Simulation summary

Task: estimate the r²SCAN result for an O atom (bonded to 2 In and 1 Zn; to 2 In and 2 Zn without the defect; 3.75 Å from the defect) at an O vacancy (charge +2; the missing O was bonded to 2 In and 2 Zn; nearest metals Zn at 2.3 Å, In at 2.5 Å, Zn at 3.1 Å, Ga at 3.3 Å and In at 3.3 Å) in low-density amorphous structure of InGaZnO₄ at 5.24 grams per cubic centimetre (remark: not checked against measurements; a learned potential made the glass; without the cell's charged background, about 0.2 eV higher per unit of positive charge; with the core hole its sign may differ).
Answer: initial-state O 1s core-level binding energy shift relative to the O average in the defect-free film 0.24 eV and defect-induced initial-state shift in the O 1s binding energy of the same atom -0.25 eV

Task: estimate the LDA result for wurtzite GaN with 8.33% Ca and 8.33% Zr on the cation sublattice ((0001) film at -2% biaxial strain, one quasi-random Ga40Ca4Zr4N48 cell) (remark: not checked against measurements).
Answer: lattice parameter a 3.174 Å and c lattice parameter 5.263 Å

Task: estimate the ωB97M(2)//PBE0-D3(BJ) result for the gas-phase reaction Ti(N(CH3)2)4 → TiH(N(CH3)2)3 + CH3NCH2 (remark: not checked against measurements).
Answer: molar reaction enthalpy at 298 K 191.1 kJ mol⁻¹

Task: estimate the r2SCAN-D4//ωB97X-D3(BJ) result for the gas-phase dissociative electron attachment e⁻ + ZnCl2(SMe2) → ZnCl(SMe2)⁻ (as loosely held pieces) + Cl (remark: not checked against measurements).
Answer: thermodynamic threshold energy at 0 K 2.83 eV

Q: What does r2SCAN+rVV10 give for polar orthorhombic (Pca21) ZrO₂ with Y on 9.38% of the cation sites and V on 9.38% of the cation sites (stress-free, one quasi-random Zr26Y3V3O64 cell) (remark: the polar phase is strongly distorted)?
A: The effective coordination number of oxygen is 3.0 and the mean O bond length is 2.085 Å.

Q: What does ωB97M-V//ωB97X-D3(BJ) give for the gas-phase EI fragmentation pathway ZnF(OH) + e⁻ → [ZnF]⁺ + OH + 2e⁻ (remark: not checked against measurements)?
A: The thermodynamic threshold energy at 0 K is 13.50 eV.

Q: What does HSE06 give for near-interface oxygen vacancy in a-Al₂O₃/a-InGaZn₄O₇ (6.4 Å into the amorphous InGaZn4O7 from interface 1, at a site bonded to 1 Ga + 1 In + 2 Zn) (remark: one site in one model)?
A: The total spin magnetisation in charge state +2 is 0.00 μ_B and the minimum Zn–Zn distance across the vacancy (q = +2) is 3.23 Å.

Task: estimate the LAK on r2SCAN geometries result for an O atom (bonded to 1 In and 2 Ga; 2.94 Å from the defect) at an O vacancy holding two H (charge 0; as two H on metals; the missing O was bonded to 1 In and 2 Ga; nearest metals Ga at 1.8 Å, In at 2.1 Å, Ga at 2.9 Å, Ga at 3.0 Å and Ga at 3.3 Å) in In-Ga-O in the amorphous phase (In:Ga at. ratio 1:1) (remark: such values missed their lab check; a learned potential made the glass; includes a lasting rearrangement of the glass).
Answer: C_Q(¹⁷O) -3.74 MHz

Task: estimate the PBEsol ΔSCF on r2SCAN geometries result for the F_O–Mg_Ti center in anatase (TiO₂) (charge -1, atom: Ti with 5 O at 1.83 to 2.03 Å and 1 F at 2.07 Å, 2.1 Å from the defect) (remark: such values missed their lab check, which had only other elements).
Answer: ΔE_B(Ti 2p) relative to the perfect crystal -0.12 eV

Task: estimate the RPBE//rev-vdW-DF2 result for the decomposition of adsorbed Al(Me-amd)(CH₃)₂ to surface-bound Al(Me-amd)(CH₃) and CH₃ fragments over Al/Ir-terminated IrAl(110) (Me-amd: N,N'-dimethylacetamidinate) (remark: this method puts whole depositions too far uphill).
Answer: Δ_rE for separately adsorbed species -0.62 eV

Q: What does LAK ΔSCF on r2SCAN geometries give for the metal atom (of those within 4 Å) whose 1s level changes most at an O vacancy (charge +2) in amorphous In-Ga-Zn oxide (In:Ga:Zn = 1:1:2) (remark: not checked against measurements; a learned potential made the glass; some sites aren't minima in HSE06; most sites include a lasting rearrangement of the glass)?
A: The 1-standard-deviation spread of the Ga 2p XPS chemical shift over the 4 sites at which that atom is gallium is 0.35 eV.

Task: estimate the DD-PBE0 result for hydrogen interstitial (H_i) in amorphous Ga-Zn oxide with Ga:Zn = 1:1 (162-atom sample no. 6) (remark: a learned potential made the glass; the activation energy is too high, to judge by measurements).
Answer: activation energy for long-range migration out of the deepest trap site, charge +1 1.39 eV